Computed values

Crystal & System & Theory & Remark & Result \\
\hline
4-atom Ag cluster supported on α-cristobalite SiO$_2$(101) with a single-silanol density of 4.9 nm⁻² & most stable structure that is 3D or stands on the surface & r²SCAN+rVV10 & - & shortest Ag-Ag distance in the cluster 2.57 Å; shortest distance to a surface O atom 2.31 Å; sum of the Bader charges of the cluster atoms 0.12 e; sum of the Hirshfeld spin moments of the cluster atoms 0.0 Bohr magnetons; cluster adhesion energy referenced to the unrelaxed gas-phase cluster in its supported shape (positive means bound) 1.34 eV \\
supported Ag_6 cluster on the θ-TaN(0001) surface with a complete NH layer in the next N positions & lowest-energy structure lying parallel to the surface & DFT (PBEsol) & an idealized termination & shortest Ag-Ag distance in the cluster 2.66 Å; shortest distance to a surface H atom 2.47 Å; sum of the Bader charges of the cluster atoms -0.09 e; sum of the Hirshfeld spin moments of the cluster atoms 0.0 Bohr magnetons; cluster adhesion energy referenced to the unrelaxed gas-phase cluster in its supported shape (positive means bound) 0.76 eV \\
cluster of 3 Ag atoms on the bare TaC(100) surface & lowest-energy structure lying parallel to the surface & r²SCAN+rVV10 & - & shortest Ag-Ag distance in the cluster 2.73 Å; shortest distance to a surface C atom 2.31 Å; sum of the Bader charges of the cluster atoms -0.21 e; sum of the Hirshfeld spin moments of the cluster atoms 0.0 Bohr magnetons; cluster adhesion energy referenced to the unrelaxed gas-phase cluster in its supported shape (positive means bound) 3.97 eV \\
Ag_5 cluster adsorbed on Ru(0001) & lowest-energy structure lying parallel to the surface & r²SCAN+rVV10 & the program warned about an electronic state & shortest Ag-Ag distance in the cluster 2.82 Å; shortest distance to a surface Ru atom 2.72 Å; sum of the Bader charges of the cluster atoms -0.04 e; sum of the Hirshfeld spin moments of the cluster atoms 0.0 Bohr magnetons; cluster adhesion energy referenced to the unrelaxed gas-phase cluster in its supported shape (positive means bound) 9.26 eV \\
Ag_2 on F-terminated TiN(111), F filling every site of the next N layer & lowest-energy structure lying parallel to the surface & r²SCAN+rVV10 & an idealized termination & shortest Ag-Ag distance in the cluster 2.54 Å; shortest distance to a surface F atom 2.94 Å; sum of the Bader charges of the cluster atoms 0.10 e; sum of the Hirshfeld spin moments of the cluster atoms 0.0 Bohr magnetons; cluster adhesion energy referenced to the unrelaxed gas-phase cluster in its supported shape (positive means bound) 0.37 eV \\
a 4-atom Ag cluster on Si(100)-(2×1), with one H on each dimer atom & lowest flat-lying form & r²SCAN+rVV10 & the flat form isn't level & shortest Ag-Ag distance in the cluster 2.61 Å; shortest distance to a surface H atom 1.91 Å; sum of the Bader charges of the cluster atoms -0.02 e; sum of the Hirshfeld spin moments of the cluster atoms 0.0 Bohr magnetons; cluster adhesion energy referenced to the unrelaxed gas-phase cluster in its supported shape (positive means bound) 2.57 eV \\
a 4-atom Ag cluster on a free monolayer of MoS2, with one top S in 16 missing & lowest flat-lying form & r²SCAN+rVV10 & the flat form isn't level & shortest Ag-Ag distance in the cluster 2.71 Å; shortest distance to a surface S atom 2.56 Å; sum of the Bader charges of the cluster atoms 0.61 e; sum of the Hirshfeld spin moments of the cluster atoms 0.2 Bohr magnetons; cluster adhesion energy referenced to the unrelaxed gas-phase cluster in its supported shape (positive means bound) 3.50 eV \\
a 5-atom Ag cluster on hydroxylated α-Al2O3(0001), with 15.3 bridging OH per nm² & lowest heaped or upright form & r²SCAN+rVV10 & - & shortest Ag-Ag distance in the cluster 2.66 Å; shortest distance to a surface O atom 2.31 Å; sum of the Bader charges of the cluster atoms 0.02 e; sum of the Hirshfeld spin moments of the cluster atoms 0.8 Bohr magnetons; cluster adhesion energy referenced to the unrelaxed gas-phase cluster in its supported shape (positive means bound) 1.98 eV \\